PBEsol ΔSCF on r2SCAN+rVV10 geometries predicts that a Zn atom (in C2H5Zn; bonded to C, and to 2 O of the surface) of the adsorbed product of the step O-H* + ZnEt2 → O-ZnEt* + C2H6 on a-HfO2 with OH coverage of 6.7 nm⁻² (coverage 0.84 per nm²) (remark: its lab check passed, but had no case like this; one small patch, and a learned potential made the glass; its calibration, in a metal, may not carry over; the product may have lower forms) has a Zn 2p3/2 core ionization energy (relative to the vacuum level of the surface with no adsorbate, calibrated using one experimental peak) of 1026.35 eV.